DFT results

We ran r2SCAN ΔSCF on an O atom (of a hydroxyl; neighbours Zn at 1.97 Å (which has 4 O), Zn at 2.05 Å (4 O), In at 2.22 Å (5 O); H at 0.984 Å; 0.98 Å from the defect) at an O vacancy holding two H (charge +2; as one H on metal and a hydroxyl; the missing O was bonded to 3 Ga; nearest metals Ga at 1.6 Å, Ga at 2.1 Å, Ga at 2.7 Å, Ga at 2.9 Å and In at 3.4 Å) in amorphous InGaZnO4 (cooled at 3 K/ps) (remark: a learned potential made the glass; includes a lasting rearrangement of the glass; without the cell's charged background, about 0.2 eV higher per unit of positive charge) and found that its core-level O 1s binding-energy shift (relative to its element's mean in the defect-free film) is 1.27 eV.